Computed values

Compound; Space group; System; Functional; E(compound) − E(competing-phase mixture) in PBEsol [meV atom⁻¹]
rhombohedral La₂BiAs; R3̄m, no. 166; compare: mixture; PBEsol against the same mixture; 19
hexagonal YTiB₄; P6/mmm, no. 191; compare: mixture; PBEsol against the same mixture; 19
Mg2TiO3(TeO3); P-3; compare: mixture; PBEsol against the same mixture; 35
orthorhombic Sr(OH)F·H₂O; Pmc2₁, no. 26; compare: mixture; PBEsol against the same mixture; 23
tetragonal bismuth copper oxytelluride; P4/nmm, no. 129; compare: mixture; PBEsol against the same mixture; 27
trigonal Ba₂LaAl₂NbO₉; P3̄m1, no. 164; compare: mixture; PBEsol against the same mixture; 23
Ra3AsI3; Pmmm; compare: mixture; PBEsol against the same mixture; 47
rhombohedral RbBiTi₂O₆; R3m, no. 160; compare: mixture; PBEsol against the same mixture; 58